Calculated properties

1. TiTaRu2 (Fm-3m), at 12 GPa: LDA+SOC average Fermi velocity 3.459 10⁵ m/s